Simulation summary

1. θ-Al₂O₃ (C2/m, No. 12), nitrogen incorporated on the oxygen sublattice (NO), +2 charge state, spin-1/2, at the O site with 3 Al neighbors at an average distance of 1.83 Å, near-C1 symmetry: HSE06 net spin on all the Al atoms 0.01 electrons, net spin on all the N atoms 0.71 electrons, net spin on all the O atoms 0.28 electrons